Calculated properties

compound; symmetry; system; theory; calculated VBM–CBM gap [eV]
LiSc2TaO6; R3; +0.75% biaxial strain in the (0001) plane; GW (G0W0@PBEsol); 6.32